First-principles data

According to r2SCAN+rVV10, the potassium nickel bismuth telluride KNi2BiTe (I4mm, No. 107) (remark: the magnetic order is undecided) has a maximum on-site magnetic moment of 0.50 Bohr magnetons, a μ_0M_s of 0.11 T, a magnitude of the spin polarisation P at the Fermi energy of 3 % and a lowest energy among non-FM spin configurations, referenced to FM of 3 meV per magnetic atom. At the r2SCAN+U level, the bismuth manganese fluoride BiMnF8 (Cmmm, No. 65) shows a maximum on-site magnetic moment of 3.12 Bohr magnetons, a μ_0M_s of 0.00 T and a lowest energy among non-FM spin configurations, referenced to FM of -28 meV per magnetic atom. According to r²SCAN, KNp2O6 (P4/mmm) has a maximum on-site magnetic moment of 1.44 Bohr magnetons, a μ_0M_s of 0.24 T, a magnitude of the spin polarisation P at the Fermi energy of 100 % and a lowest energy among non-FM spin configurations, referenced to FM of 27 meV per magnetic atom. At the r2SCAN+rVV10 level, the potassium barium gadolinium selenide KBa2GdSe4 (I4/mmm, No. 139) shows a maximum on-site magnetic moment of 6.99 Bohr magnetons, a μ_0M_s of 0.00 T and a lowest energy among non-FM spin configurations, referenced to FM of -4 meV per magnetic atom. According to r2SCAN+rVV10, the silver copper chloride AgCuCl4 (P-1, No. 2) has a maximum on-site magnetic moment of 0.57 Bohr magnetons, a μ_0M_s of 0.00 T and a lowest energy among non-FM spin configurations, referenced to FM of -29 meV per magnetic atom. At the r²SCAN level, Tl3Co4F13 (I4/mmm) shows a maximum on-site magnetic moment of 2.86 Bohr magnetons, a μ_0M_s of 0.00 T and a lowest energy among non-FM spin configurations, referenced to FM of -99 meV per magnetic atom. According to GGA-PBE, Ag2SmO4 (I41/a) (remark: 4f moments left out) has a maximum on-site magnetic moment of 0.12 Bohr magnetons, a μ_0M_s of 0.08 T, a magnitude of the spin polarisation P at the Fermi energy of 29 % and a lowest energy among non-FM spin configurations, referenced to FM of 2 meV per magnetic atom. At the r²SCAN level, the yttrium magnesium gallium silicide Y3Mg3Ga2Si (P-6, No. 174) shows a maximum on-site magnetic moment of 0.07 Bohr magnetons, a μ_0M_s of 0.04 T and a magnitude of the spin polarisation P at the Fermi energy of 25 %. According to r²SCAN, the chromium manganese gallium silicide Cr4MnGaSi2 (I4/mcm, No. 140) has a maximum on-site magnetic moment of 2.69 Bohr magnetons, a μ_0M_s of 0.30 T, a magnitude of the spin polarisation P at the Fermi energy of 19 % and a lowest energy among non-FM spin configurations, referenced to FM of -167 meV per magnetic atom. According to r2SCAN+rVV10, the tantalum telluride TaTe2 (R-3m, No. 166) has a maximum on-site magnetic moment of 0.43 Bohr magnetons, a μ_0M_s of 0.10 T, a magnitude of the spin polarisation P at the Fermi energy of 15 % and a lowest energy among non-FM spin configurations, referenced to FM of 1 meV per magnetic atom. At the r²SCAN level, the sodium cobalt oxide Na2CoO3 (Cmcm, No. 63) shows a maximum on-site magnetic moment of 2.76 Bohr magnetons, a μ_0M_s of 0.00 T and a lowest energy among non-FM spin configurations, referenced to FM of -316 meV per magnetic atom. According to r²SCAN, Na11Mn8(AsO4)As8 (P2, No. 3) has a maximum on-site magnetic moment of 3.95 Bohr magnetons, a μ_0M_s of 0.00 T and a lowest energy among non-FM spin configurations, referenced to FM of -465 meV per magnetic atom. At the r²SCAN level, Cr2SeS2 (C2/m, No. 12) shows a maximum on-site magnetic moment of 2.92 Bohr magnetons, a μ_0M_s of 0.00 T, a magnitude of the spin polarisation P at the Fermi energy of 0.0 % and a lowest energy among non-FM spin configurations, referenced to FM of -8 meV per magnetic atom. According to r²SCAN, the sodium copper vanadium fluoride NaCuVF6 (P42nm, No. 102) has a maximum on-site magnetic moment of 1.37 Bohr magnetons and a μ_0M_s of 0.00 T. According to r²SCAN, MoRhGeAs (Pmn21, No. 31) has a maximum on-site magnetic moment of 0.99 Bohr magnetons, a μ_0M_s of 0.29 T, a magnitude of the spin polarisation P at the Fermi energy of 14 % and a lowest energy among non-FM spin configurations, referenced to FM of 26 meV per magnetic atom. At the r2SCAN+U level, CuMn(CO3)2 (P21/c) (remark: the magnetic order is undecided) shows a maximum on-site magnetic moment of 4.27 Bohr magnetons, a μ_0M_s of 0.47 T and a lowest energy among non-FM spin configurations, referenced to FM of -17 meV per magnetic atom. At the r²SCAN level, Na2FeTiO4 (P2/m) (remark: the magnetic order is undecided) shows a maximum on-site magnetic moment of 3.53 Bohr magnetons, a μ_0M_s of 0.00 T, a magnitude of the spin polarisation P at the Fermi energy of 0.0 % and a lowest energy among non-FM spin configurations, referenced to FM of 0.0 meV per magnetic atom. According to r²SCAN, Li2NpO3 (Cmmm) has a maximum on-site magnetic moment of 2.59 Bohr magnetons, a μ_0M_s of 0.00 T and a lowest energy among non-FM spin configurations, referenced to FM of -2 meV per magnetic atom. According to r2SCAN+U, the sodium chromium technetium oxide NaCrTcO4 (Cm, No. 8) has a maximum on-site magnetic moment of 2.40 Bohr magnetons, a μ_0M_s of 0.00 T and a lowest energy among non-FM spin configurations, referenced to FM of -132 meV per magnetic atom. At the GGA-PBE level, alpha-K2AgF4 shows a maximum on-site magnetic moment of 0.42 Bohr magnetons, a μ_0M_s of 0.07 T, a magnitude of the spin polarisation P at the Fermi energy of 7 % and a lowest energy among non-FM spin configurations, referenced to FM of 0.0 meV per magnetic atom. According to r²SCAN, Sr2MgMn2P2O2 (I-4m2, No. 119) has a maximum on-site magnetic moment of 3.97 Bohr magnetons, a μ_0M_s of 0.00 T, a magnitude of the spin polarisation P at the Fermi energy of 100 % and a lowest energy among non-FM spin configurations, referenced to FM of -57 meV per magnetic atom. According to r²SCAN, the sodium iridium oxide Na5Ir3O12 (R-3, No. 148) has a maximum on-site magnetic moment of 0.22 Bohr magnetons, a μ_0M_s of 0.10 T, a magnitude of the spin polarisation P at the Fermi energy of 100 % and a lowest energy among non-FM spin configurations, referenced to FM of 5 meV per magnetic atom. According to r2SCAN+U, Ni2O3 (C2/m) has a maximum on-site magnetic moment of 1.56 Bohr magnetons, a μ_0M_s of 0.75 T, a magnitude of the spin polarisation P at the Fermi energy of 100 % and a lowest energy among non-FM spin configurations, referenced to FM of 7.4 meV per magnetic atom. According to r²SCAN, Gd2Co7-type Th2Co7 has a maximum on-site magnetic moment of 1.67 Bohr magnetons, a μ_0M_s of 0.73 T, a magnitude of the spin polarisation P at the Fermi energy of 62 % and a lowest energy among non-FM spin configurations, referenced to FM of 7 meV per magnetic atom.